DFT results

crystal  symmetry  theory  result
monoclinic C8H8Br2  P2_1/c  r2SCAN+rVV10 shifted to the HSE06 gap  refractive index along the b axis at 589 nm 1.80; n(589 nm) at 33° from c 1.82; n(589 nm) at 22° from the a axis 2.16
triclinic C11H12BrClN2O2  P-1  r2SCAN+rVV10 shifted to the HSE06 gap  n(589 nm) at 29° from the a axis 1.62; n(589 nm) at 47° from c 1.78; refractive index at 589 nm in a direction 39° from the b axis 2.05
monoclinic Mn3Al4Cr2O12  C2/m  r2SCAN+U shifted to the HSE06 gap  refractive index along the b axis at 589 nm 1.90; n(589 nm) at 31° from c 1.91; n(589 nm) at 55° from the a axis 1.95
Ce2BrCl5  Pm  r2SCAN+U shifted to the HSE06 gap  refractive index for 589 nm light polarised parallel to the a-axis 1.82; refractive index at 589 nm normal to the ab plane 1.83; refractive index along the b axis at 589 nm 1.87
orthorhombic CsNa2AuO2  Pnnm  r2SCAN shifted to the HSE06 gap  refractive index for 589 nm light polarised parallel to the a-axis 1.98; refractive index along the b axis at 589 nm 2.03; RI at 589 nm (along c) 1.91
rhombohedral Y2SiI2  R-3m  r2SCAN+rVV10 shifted to the HSE06 gap  ordinary refractive index at 589 nm 1.86; RI at 589 nm (along c) 3.30
monoclinic Rb3Y2ScTe6  C2/m  r2SCAN shifted to the HSE06 gap + spin-orbit coupling  refractive index at 589 nm normal to the ab plane 2.57; refractive index along the b axis at 589 nm 2.90; refractive index for 589 nm light polarised parallel to the a-axis 2.90
trigonal Tl3Mg2SnF9  P-3m1  r2SCAN shifted to the HSE06 gap  ordinary refractive index at 589 nm 1.89; RI at 589 nm (along c) 1.86
monoclinic Y(NO3)3  P2_1/c  r2SCAN+rVV10 shifted to the HSE06 gap  refractive index along the b axis at 589 nm 1.67; n(589 nm) at 36° from the a axis 1.69; n(589 nm) at 39° from c 1.80
trigonal LiCeSnCl6  P-31c  r2SCAN+U shifted to the HSE06 gap  ordinary refractive index at 589 nm 1.83; RI at 589 nm (along c) 1.81
PbZnBP2O9  P-1  r2SCAN shifted to the HSE06 gap  n(589 nm) at 38° from the a axis 1.78; refractive index at 589 nm in a direction 18° from the b axis 1.80; n(589 nm) at 22° from c 1.89
monoclinic Ba2Zn2ClF7  P2_1/m  r2SCAN shifted to the HSE06 gap  refractive index at 589 nm normal to the bc plane 1.59; refractive index along the b axis at 589 nm 1.60; RI at 589 nm (along c) 1.63
orthorhombic Ca2In2O5  Pnma  r2SCAN shifted to the HSE06 gap  refractive index for 589 nm light polarised parallel to the a-axis 1.98; refractive index along the b axis at 589 nm 1.98; RI at 589 nm (along c) 1.96
monoclinic Ba2Cu2US5  C2/m  r2SCAN shifted to the HSE06 gap  n(589 nm) at 10° from the a axis 2.60; n(589 nm) at 16° from c 2.85; refractive index along the b axis at 589 nm 3.00
monoclinic Ba4BiAsCl2  P2/m  r2SCAN shifted to the HSE06 gap + spin-orbit coupling  refractive index along the b axis at 589 nm 2.58; RI at 589 nm (along c) 2.80; refractive index at 589 nm normal to the bc plane 2.97
tetragonal Ca3BeON2  P4/mmm  r2SCAN shifted to the HSE06 gap  ordinary refractive index at 589 nm 2.15; RI at 589 nm (along c) 2.39